{"formula": "GeMgN₂", "sg": "P2₁/c", "case": "(001) surface plane, slab thickness = 8.3 Å", "xc": "HSE12", "remark": "doubtful: it includes the strain energy of another functional's geometry", "surface energy [J/m²]": 2.07}
{"formula": "Ni₂P₂Sr", "sg": "I4/mmm", "case": "(100) surface plane, slab thickness = 11.7 Å", "xc": "DFT (r2SCAN)", "surface energy [J/m²]": 1.07}
{"formula": "Mo₂Ta₅", "sg": "R3̄m", "case": "(0001) surface plane, slab thickness = 13.0 Å", "xc": "TM", "remark": "doubtful: it includes the strain energy of another functional's geometry", "surface energy [J/m²]": 3.76}
{"formula": "Ag₄AuZn₄", "sg": "I4/mmm", "case": "(110) surface plane, slab thickness = 18.6 Å", "xc": "AM05", "remark": "doubtful: it includes the strain energy of another functional's geometry", "surface energy [J/m²]": 1.29}
{"formula": "RhAu4", "sg": "I4/m", "case": "(101) surface, 10.2 Å film", "xc": "optPBE-vdW", "remark": "doubtful: it includes the strain energy of another functional's geometry", "surface energy [J/m²]": 1.27}
{"formula": "Heusler HfNi2Al", "sg": "Fm-3m", "case": "(110) surface, 4.3 Å film", "xc": "HSE12s+SOC", "remark": "doubtful: it includes the strain energy of another functional's geometry", "surface energy [J/m²]": 1.83}
{"formula": "ErMn2Ge2", "sg": "I4/mmm", "case": "(100) surface, 3.9 Å film", "xc": "PET-OMat-S (machine-learned potential)", "surface energy [J/m²]": 1.57}
{"formula": "Sc2ZrCoCu2Al3", "sg": "Amm2", "case": "(010) surface, 11.3 Å film", "xc": "HISS", "remark": "doubtful: it includes the strain energy of another functional's geometry", "surface energy [J/m²]": 1.54}
{"formula": "epsilon-In₂S₃", "case": "(101̄0) surface plane, slab thickness = 7.6 Å", "xc": "DFT (r2SCAN)", "surface energy [J/m²]": 0.33}
{"formula": "KLiS", "sg": "P4/nmm", "case": "(100) surface plane, slab thickness = 17.1 Å", "xc": "DFT-LDA", "remark": "doubtful: it includes the strain energy of another functional's geometry", "surface energy [J/m²]": 0.61}
{"formula": "B3N2As", "sg": "I-4m2", "case": "(100) surface, 8.5 Å film", "xc": "DFT (r2SCAN)", "surface energy [J/m²]": 0.37}
{"formula": "MnFe2Ni3", "sg": "P4/mmm", "case": "(101) surface, 9.5 Å film", "xc": "DFT (PBEsol)", "surface energy [J/m²]": 2.85}
{"formula": "IrScTi", "sg": "P6̄2m", "case": "(101̄0) surface plane, slab thickness = 3.8 Å", "xc": "PET-MAD-S 1.6 (machine-learned potential)", "surface energy [J/m²]": 2.01}
{"formula": "AlTi₃", "sg": "P6₃/mmc", "case": "(101̄1) surface plane, slab thickness = 16.8 Å", "xc": "DFT (PBEsol)", "surface energy [J/m²]": 2.28}
{"formula": "LaSi₄Sr", "sg": "I4̄m2", "case": "(100) surface plane, slab thickness = 4.4 Å", "xc": "HISS+SOC", "remark": "doubtful: it includes the strain energy of another functional's geometry", "surface energy [J/m²]": 1.03}
{"formula": "V2CuGa", "sg": "P21/m", "case": "(001) surface, 8.3 Å film", "xc": "hybrid DFT (HSE06)", "remark": "doubtful: it includes the strain energy of another functional's geometry", "surface energy [J/m²]": 1.33}